Simulation summary

compound  symmetry  case  method  remark  distance from Sb to O (the 3 nearest O) [Å]  stretching force constant between Sb and O (the 3 nearest O) [eV/Å²]  distance from Sb to O (the 4th nearest O) [Å]  stretching force constant between Sb and O (the 4th nearest O) [eV/Å²]  distance from Sb to O (the 5th nearest O) [Å]  stretching force constant between Sb and O (the 5th nearest O) [eV/Å²]
indium gallium zinc oxide  R3m  Sb atom occupying a Zn lattice site, ordered model, q = +2, S = 1/2  DFT (PBEsol)  its small supercell probably lowers the symmetry  2.01  12.8  2.02  10.0  2.26  0.3